Simulation summary

compound  system  theory  net Bader charge of the adsorbate [e]  adsorption-induced work function change [eV]  ω_max of the adsorbate (harmonic) [cm⁻¹]
Si2Cl6 adsorbed on Si-terminated tetragonal MoSi2(112) precovered with 1.8 C6H6 per nm²  1.65 nm² cell  rev-vdW-DF2  -0.04  -0.06  595